amorphous InGaZnO4, O atom (bonded to 1 In, 2 Ga and 1 Zn; 2.75 Å from the defect) at interstitial H (charge -1; as H on metal; nearest metals Ga at 1.7 Å, Zn at 1.7 Å, Ga at 3.0 Å, In at 3.3 Å and Ga at 3.4 Å); LAK on r2SCAN geometries (remark: such values missed their lab check; a learned potential made the glass; the structure isn't a minimum in HSE06; usually not the lowest form at this charge); ¹⁷O quadrupolar coupling constant C_Q -2.95 MHz